Calculated properties

## FeSi-type RuSi, (321) surface plane
r²SCAN results
remark: may be polar
surface energy: 2.54 J/m2

## Ho₆WO₁₂ (space group R3̄)
HSE06 results
remark: 4f levels left out
calculated minimum direct band gap: 4.51 eV